Simulation summary

crystal & symmetry & theory & remark & formation energy [eV per atom] \\
\hline
Ta4Nb7 & P-1 & BEEF-vdW & doubtful: it includes the strain energy of another functional's geometry & 0.00 \\